## amorphous GaZnO_x (Ga/Zn = 1/5), O atom (bonded to 1 Ga and 2 Zn; 1.90 Å from the defect) at interstitial H (charge +1; as a hydroxyl; nearest metals Zn at 2.4 Å, Zn at 2.5 Å, Zn at 2.6 Å, Zn at 2.6 Å and Ga at 2.8 Å)
DFT-r2SCAN results
remark: such values missed their lab check; a learned potential made the glass
¹⁷O QCC (C_Q): 5.08 MHz
ηQ: 0.20

## molybdenum disilicide (P6222), C40 phase, under uniaxial tensile stress along [0001]
DFT-PBEsol results
remark: treated as a metal, though r2SCAN gives it a small gap
true tensile stress σ at ε = 1%: 3.62 GPa
true tensile stress σ at ε = 2.5%: 8.56 GPa
true tensile stress σ at ε = 5%: 15.5 GPa
true tensile stress σ at ε = 7.5%: 21.1 GPa
true tensile stress σ at ε = 10%: 25.4 GPa
true tensile stress σ at ε = 12.5%: 28.7 GPa

## amorphous SiO_x (x = 1.75) in a supercell of composition Si40O70, reaction Si-O + HBr → Si-Br + H-O of one molecule with one Si-O bond, for a single 1.63 Å bond selected for its low transition-state energy, attacked Si coordinated by 3 O and 1 Si, leaving O by 2 Si, Si–O–Si angle 129°
PBE0-D3(BJ) on r²SCAN+rVV10 geometries results
remark: barely checked against measurements; the glass is a bond-switching model; probably about 0.2 eV too low, to judge by coupled cluster on molecules; the highest of 2 saddles
reaction barrier measured from the free molecule and the empty glass: 0.49 eV
activation energy relative to the molecule's lowest-energy state next to the bond: 0.93 eV

## monolayer AlInTe3 in the α-In2Se3 structure with atomic sequence Te–Al–Te–In–Te from bottom to top, polar form taken as the one with the 4-coordinated metal below, here a different polar stacking, AbBaC, at that form's lattice constant
DFT (LDA) results
remark: not checked against measurements; the gap closes away from the polar form, so it's sensitive to the k-mesh
total energy referenced to the polar state: 3.10 meV per 5-atom cell